Computed values

With ωB97M-V//ωB97X-D3(BJ), we obtain for gaseous NbF4(NHMe) (name: tetrafluoro(methylamido)niobium) a N 2p character of the vertically ionized orbital of 68 %, a H 1s character of the vertically ionized orbital of 10 %, a Nb 4d character of the vertically ionized orbital of 10 %, a F 2p character of the vertically ionized orbital of 6 %, a C 2p character of the vertically ionized orbital of 5 % and an RMS radius of the vertically ionized orbital of 1.5 Å.

Calculations on Ge on Al's site in TiAl3 [I4/mmm] (the lowest of the inequivalent sites) with r2SCAN (remark: not checked against measurements) yield a solution energy of Ge relative to bulk Ge and bulk Al of -0.05 eV.

Calculations on the reaction Si2H6(g) + H* → SiH3* + SiH4(g) (exchange with a surface group; the molecule's Si atom gives one of its own H atoms to the leaving group, and takes the surface's) at a surface Si atom on H-covered Si0.5Ge0.5(001)-2×1, strained to the lattice of Si (−2.0%) (2.36 nm² cell) with r²SCAN+rVV10 (remark: one random arrangement of the alloy) yield a d(Si–Si) at the TS (bond formed) of 3.07 Å, a TS bond distance Si-H, shorter of the two bonds formed in the reaction of 1.57 Å, a distance between Si and H at the transition state, the longer of two bonds the reaction forms of 2.28 Å, a TS bond length of the Si–Si bond that is cleaved of 2.60 Å, a transition-state interatomic distance of the Si–H bond broken in the reaction, smaller of two values of 1.51 Å and a R(Si-H) in the transition-state geometry, longer of the two bonds broken of 1.81 Å.

Calculations on the reaction N-H* + Mo(NtBu)2(NMe2)2 → N-Mo(NtBu)2(NMe2)* + HNMe2 (Mo(NtBu)2(NMe2)2 = bis(tert-butylimido)bis(dimethylamido)molybdenum) on amorphous Si3N4 with 4.3 NH2 and 4.3 NH per nm² (2.33 nm² cell, gas at 10 Pa) with transition-state theory on HSE06-D3(BJ)//r²SCAN+rVV10 (remark: r2SCAN+rVV10 missed its lab check on sticking probabilities; its edge-sharing tetrahedra may be unusually reactive; one patch of a glass that a learned potential made; the slab has a lower form) yield a log10 of the net rate per site in s⁻¹ at 150 °C, ignoring competing reactions of 0.5, a log10 of the net rate per site in s⁻¹ at 250 °C, ignoring competing reactions of -0.6, a log10 of the net rate per site in s⁻¹ at 350 °C, ignoring competing reactions of -1.3 and a log10 of the net rate per site in s⁻¹ at 450 °C, ignoring competing reactions of -1.8.